Simulation summary

We ran PBE on the (100) facet of TiW [Cmmm, no. 65] (6.3 Å thick) and found that its electronic density of states near the Fermi level (within about 0.2 eV) is 1.699 states/eV per atom.